compound  system  functional  remark  principal ⁹¹Zr hyperfine value (smallest in size) [MHz]  principal ⁹¹Zr hyperfine value (middle in size) [MHz]  principal ⁹¹Zr hyperfine value (largest in size) [MHz]
monoclinic zirconia  Ge_Zr–F_i, charge 0, spin 1/2, about C1 symmetry, nucleus: Zr with 7 O at 2.08 to 2.36 Å and 1 F at 2.15 Å, 2.21 Å from the atom with the most spin  HSE06  a lower, rearranged state exists; the isotropic part is numerically unsure by about 3 MHz; the isotropic part lacks core polarization  12.7  13.1  15.2